First-principles data

formula & space group & system & method & remark & result \\
\hline
Cr9Ru4 & R-3m & Mn substituting for Ru (16-fold site), 1 in 16 & r2SCAN & doubtful & lattice constant a 4.656 Å; lattice constant c 25.59 Å; mean distance from the doped site to its 16 nearest neighbours 2.768 Å; change in volume per atom 1.603 % \\
monoclinic Be$_2$Si$_2$PAs$_3$ & No. 5 & As-site Ge (site 1 of 2), x_Ge = 4.17% & r2SCAN & - & lattice constant a 11.76 Å; lattice constant b 5.286 Å; lattice constant c 5.275 Å; mean distance from the doped site to its 4 nearest neighbours 2.310 Å; change in volume per atom 0.045 % \\